Calculated properties

## indium aluminum arsenide In3AlAs4 (space group P-43m, No. 215), (110) slab
r2SCAN results
surface energy σ: 0.63 J/m2

## sodium strontium tantalum oxide Na3Sr2TaO6 (space group Fddd, No. 70), (103) slab
r2SCAN results
surface energy σ: 0.67 J/m2